First-principles data

Lu on Hf's site next to Si on Hf's site in monoclinic HfO2 (P21/c) (charge 0, spin 1/2, about C1 symmetry, nucleus: Hf with 7 O at 2.02 to 2.32 Å, 2.11 Å from the atom with the most spin) was studied in PBEsol on HSE06 geometries (remark: a lower, rearranged state exists; the isotropic part lacks core polarization), where its ¹⁷⁷Hf Fermi contact hyperfine interaction equals -9.40 MHz and its axial part (A∥ − A_iso)/2 of the ¹⁷⁷Hf hyperfine tensor equals 0.67 MHz. A La–Al defect pair (LaZr–AlHf) in HZO (No. 7) (polar orthorhombic phase, Hf and Zr in alternate (001) planes, charge -1, spin 1/2, about C1 symmetry, nucleus: Hf with 7 O at 2.02 to 2.35 Å, 3.65 Å from the atom with the most spin) was studied in r2SCAN on HSE06 geometries (remark: this charge is never the stable one; the isotropic part lacks core polarization), where its ¹⁷⁷Hf Fermi contact hyperfine interaction equals -7.30 MHz and its axial part (A∥ − A_iso)/2 of the ¹⁷⁷Hf hyperfine tensor equals 1.07 MHz.